First-principles data

gold tin antimonide (AuSnSb) [No. 216], Ge_Sb, substituted fraction x = 1/8 by AM05 => electronic density of states near the Fermi level (within about 0.4 eV) 0.408 states/eV per atom